1. bixbyite In2O3 (Ia-3), Mg on In's site next to interstitial F, charge -1, spin 1/2, on the In site with 6 O at a mean 2.18 Å, about C1 symmetry, nucleus: In with 5 O at 2.12 to 2.20 Å and 1 F at 2.13 Å, 3.11 Å from the atom with the most spin: HSE (remark: a lower, rearranged state exists; the isotropic part lacks core polarization) isotropic part of the ¹¹⁵In hyperfine interaction -15.8 MHz, b(¹¹⁵In) (A∥ = a + 2b) -0.23 MHz